formula  space group  system  functional  remark  result
Ba3 Hf1 Mn2 O9  No. 164  under +1.5% shear between [0001] and [11-20]  PBEsol  doubtful  directional harmonic mean hole mass ⟨1/mh*⟩⁻¹ 2.328 m₀
Ba2 O8 Si3  No. 4  +1.5% biaxial (001) strain at constant perpendicular cell length  HSE06  doubtful  directional harmonic mean hole mass ⟨1/mh*⟩⁻¹ 5.476 m₀
La4Cu4O4SSe3  P4mm  +1.6% uniaxial strain along [110], other dimensions held  r²SCAN  -  directional harmonic mean hole mass ⟨1/mh*⟩⁻¹ 0.735 m₀; E_strain 2.213 meV/atom; uniaxial tensile stress (negative in compression) 2.637 GPa
Sr3Ga2As4  C2/c  -1.6% biaxial strain in the (100) plane  PBEsol  -  directional harmonic mean hole mass ⟨1/mh*⟩⁻¹ 0.203 m₀; E_strain 4.614 meV/atom; average of the two in-plane principal stresses (tension taken as positive) -1.693 GPa